Computed values

With r2SCAN+rVV10, we obtain for wurtzite AlN co-doped with Ca on 2.08% of cation sites and O on 2.08% of anion sites (stress-free, one quasi-random Al47CaN47O cell, single domain) (remark: this method missed its lab check) a piezoelectric charge constant d33 of 5.6 pm/V, a piezoelectric charge constant d31 of -2.3 pm/V, a piezoelectric charge constant d15 of -2.8 pm/V and a clamped-film piezoelectric coefficient d33,f along c of 4.23 pm/V.

Calculations on an ordered monolayer of the thiol C11H24OS (R-SH → RS* + ½ H2, R = 11-hydroxyundecyl) on clean Ru(0001) (4.54 molecules per nm², 2 per cell) with optB88-vdW on rev-vdW-DF2 geometries (remark: this kind of calculation missed its lab check; such changes were mostly too negative; noisy by about 0.05 eV) yield a ΔWF upon coating of -2.14 eV.

With DFT (r2SCAN), we obtain for an O atom (bonded to 3 Ga; 3.62 Å from the defect) at an O vacancy (charge 0; the missing O was bonded to 3 Ga; nearest metals Ga at 1.6 Å, Ga at 1.6 Å, Ga at 3.0 Å, Ga at 3.1 Å and Ga at 3.8 Å) in amorphous Ga₂O₃ (remark: not checked against measurements; a learned potential made the glass; with the core hole its sign may differ) an initial-state O 1s core-level binding energy shift relative to the O average in the defect-free film of 0.10 eV and a defect-induced initial-state shift in the O 1s binding energy of the same atom of -0.08 eV.

Calculations on the (N_O–Va_Mg) defect complex in periclase (MgO) (charge -2, spin 1/2, about C4v symmetry) with DD-PBE0 on HSE06 geometries yield a N↑ − N↓ summed over all Mg atoms of 0.06 electrons, a N↑ − N↓ summed over all N atoms of 0.86 electrons and a N↑ − N↓ summed over all O atoms of 0.09 electrons.

Calculations on Ir₃Si₄ [Pnma] with rev-vdW-DF2 yield an average volume per atom of 15 Å³ per atom.

With r2SCAN+rVV10, we obtain for an α-quartz SiO₂(0001) slab with 1.4 HCl adsorbed per nm² of its initially bare, Si–O–Si-bridged face (1.44 nm² cell) (remark: a rebuilt layer, which a real surface needn't reach; from a provisional projection) an initial-state average ICOHP of the back bonds to Si left unbroken, for surface O that gains 1 added H neighbours of -8.95 eV and a mean ICOHP per intact O–Si back bond in the modified surface, surface O carrying 1 added H of -9.45 eV.

With r2SCAN with semicore states, we obtain for a Ga atom (bonded to 4 O at 1.84 to 1.89 Å) in a-In–Ga–Zn–O with cation ratio In:Ga:Zn = 2:2:1 (defect-free, quenched sample 8) (remark: such values missed their lab check; a learned potential made the glass; the sign means little, as η is near 1) a ⁷¹Ga quadrupole coupling C_Q (eQV_zz/h) of 17.7 MHz.

Calculations on an H atom (neighbours Ga at 1.55 Å (which has 3 O); nearest O at 2.72 and 2.84 Å) at an O vacancy holding one H (charge +1; as H on metal; the missing O was bonded to 3 Ga; nearest metals Ga at 1.7 Å, Ga at 2.7 Å, Zn at 3.2 Å, Ga at 3.3 Å and Zn at 3.5 Å) in a-In–Ga–Zn–O with cation ratio In:Ga:Zn = 1:2:1 with HSE06 on r2SCAN geometries (remark: such values missed their lab check, which had only other elements; a learned potential made the glass) yield a ²H QCC (C_Q) of 0.078 MHz and an EFG asymmetry parameter η of 0.04.